Compound	Space group	Theory	Remark	Result
LaEuPd2As2	P-3m1	DFT-r2SCAN	-	average atomic basin volume of lanthanum from Bader analysis 21.4 Å3; average atomic basin volume of europium from Bader analysis 19.4 Å3; average atomic basin volume of palladium from Bader analysis 22.0 Å3; average atomic basin volume of arsenic from Bader analysis 24.5 Å3
Sc4Mg5Zr4	I4/m	DFT-r2SCAN	-	crystallographic density D_x 3.62 g/cc
K2AuCl4	P4/mmm	r2SCAN+rVV10	-	mean Au spin magnetic moment including the spin polarization it induces 1 μ_B
CrTiAsO6	P-31c	r2SCAN+U shifted to the HSE06 gap	-	static refractive index n(0) 2.21; electronic contribution to the dielectric constant 4.88; optical constant n at 589 nm 2.28; Δn (long-wavelength limit) 0.107; birefringence (λ = 589 nm) 0.111; Abbe coefficient 22
NdPtSb	P63mc	DFT-r2SCAN	-	reflectance dip wavelength 410 nm; reflectance at the dip 37 %
Mn3Fe2Ge3	P63/mcm	DFT-r2SCAN	-	distance between nearest iron atoms 2.45 Å; Mn–Ge nearest-neighbor distance 2.47 Å
RbAmO2(CO3)	P63/mmc	r2SCAN shifted to the HSE06 gap	-	static refractive index n(0) 1.78; electronic contribution to the dielectric constant 3.17; optical constant n at 589 nm 1.87; Δn (long-wavelength limit) 0.197; birefringence (λ = 589 nm) 0.165; optical absorption edge at 1 μm⁻¹ (direct transitions only) 2.53 eV
Ti2PdGe2	P4/mbm	DFT-r2SCAN	-	distance between nearest germanium atoms 2.45 Å; Pd–Ge nearest-neighbor distance 2.51 Å; Ti–Ge nearest-neighbor distance 2.60 Å
SrPdGa4	Cmcm	DFT-r2SCAN	-	EFG V_zz (Sr) 3.54 ×10²¹ V/m²; Sr quadrupolar asymmetry parameter η_Q 0.24; magnitude of the Sr quadrupole coupling constant 26.1 MHz; max. NQR freq. (Sr) 4.33 MHz; EFG V_zz (Pd) -1.90 ×10²¹ V/m²; Pd quadrupolar asymmetry parameter η_Q 0.72
Cs2RbPO4	Imm2	r2SCAN + spin-orbit coupling	-	SOC-induced valence-band spin splitting 0.00 meV; spin-splitting energy ΔE (CB) 0.00 meV
Hf6MnGe2	P-62m	DFT-r2SCAN	-	Curie transition temperature 315 K; molecular-field ordering temperature 505 K; Weiss temperature 505 K; bandwidth of spin-wave excitations 182 meV
La2Rh3PdGa4	P-4m2	DFT-r2SCAN	-	ΔE_f -0.87 eV/atom
CaMgRuH6	F-43m	DFT-r2SCAN	-	CBM effective mass 0.69 mₑ
NaAg2F4	I41/amd	DFT-r2SCAN	-	imaginary part of the dielectric constant due to interband transitions at 3 eV 1.4; imaginary part of the dielectric constant due to interband transitions at 5 eV 0.48
Fe6ZnInN2	R-3m	DFT-r2SCAN	metallic, and in good metals electrons carry most of the heat	B/G 2.24; compressional wave velocity 5.72 km s⁻¹; transverse acoustic velocity 3.02 km s⁻¹; average elastic wave velocity v_m 3.38 km s⁻¹; Debye temperature θ_D 444 K; κ_min 1.3 W m-1 K-1
TiMnAl	Amm2	DFT-r2SCAN	-	volume scaling exponent of the magnetic moment 1.86; K 96.7 GPa
Ta2PtGa3	P63/mmc	DFT-r2SCAN	-	product of resistivity and electron mean free path along the least favourable axis 27.1 ×10⁻¹⁶ Ω m²
Ta5Nb2W5	C2/m	DFT-r2SCAN	-	Nb–W nearest-neighbor distance 2.77 Å; Ta–Nb nearest-neighbor distance 2.77 Å; Ta–W nearest-neighbor distance 2.78 Å
SrO2	P42/mnm	r2SCAN shifted to the HSE06 gap	-	static refractive index n(0) 1.70; electronic contribution to the dielectric constant 2.89; optical constant n at 589 nm 1.72; Δn (long-wavelength limit) 0.060; birefringence (λ = 589 nm) 0.063; Abbe coefficient 59
Gd2CoSiI2	P3m1	r2SCAN+rVV10	-	ΔE_f -1.13 eV/atom
SrCeO2Br	Cmc21	r2SCAN+U shifted to the HSE06 gap	-	calculated energy difference ΔE (absorption onset minus band gap) 0.83 eV; optical absorption edge at 10 μm⁻¹ (direct transitions only) 6.18 eV; optical absorption coefficient for vertical transitions at a wavelength of 589 nm 0.094 per μm; theoretical maximum power conversion efficiency of a 0.5 μm thick solar cell from direct absorption 6.9 %
MgAgAu	Imm2	DFT-r2SCAN	-	Bader partial charge averaged over Mg sites 1.61 e; Bader partial charge averaged over Ag sites -0.47 e; Bader partial charge averaged over Au sites -1.14 e
PaFeAsN	P4/nmm	DFT-r2SCAN	-	imaginary part of the dielectric constant due to interband transitions at 0.5 eV 13; imaginary part of the dielectric constant due to interband transitions at 0.75 eV 15; imaginary part of the dielectric constant due to interband transitions at 1 eV 20; imaginary part of the dielectric constant due to interband transitions at 1.25 eV 26; imaginary part of the dielectric constant due to interband transitions at 1.5 eV 24; imaginary part of the dielectric constant due to interband transitions at 2 eV 16
YPd12Sn3	P4/mmm	DFT-r2SCAN	-	mean interband ε″ (800–2500 nm) 44